Computed values

Ag₂CaGeS₄(100) surface in I222, No. 23, 16.9 Å thick film by BEEF-vdW (remark: doubtful: it includes the strain energy of another functional's geometry) → surface energy 0.2 J m-2
nickel monogermanide(001) surface in P4/nmm, No. 129, 4.8 Å thick film by HSE06 (remark: doubtful: it includes the strain energy of another functional's geometry) → surface energy 1.2 J m-2
V4ZnC2S in P-6m2, (11-20) surface, 4.5 Å film by N12 (remark: doubtful: it includes the strain energy of another functional's geometry) → surface energy 2.4 J m-2
CaCuSb in P63/mmc, (11-20) surface, 8.8 Å film by HSE06 (remark: doubtful: it includes the strain energy of another functional's geometry) → surface energy 0.9 J m-2
Ti3Nb2Ru5 in P4/mmm, (101) surface, 12.0 Å film by r²SCAN → surface energy 2.8 J m-2
HfTiTe4 in Imma, (110) surface, 8.3 Å film by WC (remark: doubtful: it includes the strain energy of another functional's geometry) → surface energy 0.4 J m-2
Ca₂SrTe₃(101̄0) surface in P3̄m1, No. 164, 11.8 Å thick film by HSE12s+SOC (remark: doubtful: it includes the strain energy of another functional's geometry) → surface energy 0.9 J m-2
GaLa₂Te(001) surface in Cmcm, No. 63, 8.7 Å thick film by mBEEF (remark: doubtful: it includes the strain energy of another functional's geometry) → surface energy 0.8 J m-2
RuSrSb₂(100) surface in P4/nmm, No. 129, 4.4 Å thick film by r²SCAN → surface energy 0.7 J m-2
GaIn₅P₆(100) surface in C2, No. 5, 6.2 Å thick film by HISS (remark: doubtful: it includes the strain energy of another functional's geometry) → surface energy 0.8 J m-2
Al₂Ag₂Co(112̄0) surface in R3m, No. 160, 7.0 Å thick film by PBEsol → surface energy 1.2 J m-2
BiAgSr(001) surface in P4/nmm, No. 129, 15.0 Å thick film by PET-OMAD-S (machine-learned potential) → surface energy 0.2 J m-2